compound; symmetry; theory; result
Li2TcI6; R-3; r²SCAN+rVV10; E(VB) − E(VB−1) in the spin channel of the valence-band maximum 0.03 eV
Sc14HfTi; Amm2; r²SCAN; "DOS at EF with SOC 0.90 per eV per atom; E_coh (SOC) 4.15 eV per atom"
Ca3MgFe2(CO3)6; P-1; r²SCAN+U; "mean Bader effective charge QB of Ca 1.67 e; mean Bader effective charge QB of Mg 1.78 e; mean Bader effective charge QB of Fe 1.56 e; mean Bader effective charge QB of C 2.37 e; mean Bader effective charge QB of O -1.34 e"
Ge2SbTe4; C2/m; r²SCAN+rVV10; "second-order elastic constant C11 56.6 GPa; second-order elastic constant C12 29.8 GPa; second-order elastic constant C13 31.9 GPa; second-order elastic constant C22 66.7 GPa; second-order elastic constant C23 28.9 GPa; second-order elastic constant C33 59.8 GPa"
Al3S3I; Pnma; r²SCAN+rVV10; "mean Bader atomic volume of aluminum 6.9 Å^3; mean Bader atomic volume of sulfur 33.8 Å^3; mean Bader atomic volume of iodine 48.3 Å^3"
BaIrCuGa2; P4/mmm; r²SCAN; average volume per atom 22.8 Å^3/atom
CuSeS; Pmn21; r²SCAN; "absorptive part of the interband relative permittivity at 3 eV 9.2; absorptive part of the interband relative permittivity at 5 eV 6.2"
CsUZrTe5; Pmma; r²SCAN+rVV10; magnitude of the U spin magnetic moment with spin-orbit coupling 2.09 Bohr magnetons
Y2TiGaN; P4/mmm; r²SCAN; "yttrium 4d occupation number per atom 1.9; occupied Y 4d band center relative to the Fermi level -2.31 eV; titanium 3d occupation number per atom 2.6; occupied Ti 3d band center relative to the Fermi level -1.73 eV; gallium 4s occupation number per atom 1.2; occupied Ga 4s band center relative to the Fermi level -6.33 eV"
Sr2AgGa3; Fmmm; r²SCAN; "CIE 1976 lightness 81; CIE a* 2; CIELAB b* 30; C* value in CIELAB color space 30"
SrNiF6; R-3m; r²SCAN+U; "second-order elastic constant C11 94.9 GPa; second-order elastic constant C12 51.0 GPa; second-order elastic constant C13 39.8 GPa; second-order elastic constant C33 161 GPa; second-order elastic constant C44 30.2 GPa; second-order elastic constant C14 2.1 GPa"
Ta6W3Mo; P21/m; r²SCAN; "plasma frequency ωp 5.52 eV; vF,rms 4.80 ×10⁵ m/s; electrical resistivity times electron MFP 8.55 ×10⁻¹⁶ Ω m²; ωp,min 5.12 eV; largest principal plasma frequency 5.85 eV; resistivity scaling figure of merit ρλ for the best axis 7.95 ×10⁻¹⁶ Ω m²"
AgFeBr4; P-42c; r²SCAN+U+rVV10; "maximum spin moment within an atomic sphere 3.88 Bohr magnetons; mean spin-splitting energy over the uppermost 1 eV of the occupied bands 0.056 eV; mean spin splitting ⟨ΔEs⟩ of the empty bands (lowest 1 eV) 0.017 eV; total energy of the lowest non-AM ordering minus that of the lowest AM ordering 0.4 meV per magnetic atom"
Sr2Pt6SiAs; R-3m; r²SCAN; average volume per atom 20.5 Å^3/atom
AlBS3; Cmc21; r²SCAN+rVV10; "hole density-of-states effective mass 3.5 m₀; valence-band effective DOS at 300 K 1.6e+20 cm^-3; energy spacing of the two uppermost valence bands 0.15 eV"
MgV4S8; P-1; r²SCAN; "valence-band effective DOS at 300 K 2.2e+19 cm^-3; E(VB) − E(VB−1) in the spin channel of the valence-band maximum 0.35 eV; absolute energy difference between the majority- and minority-spin VBMs 0.34 eV"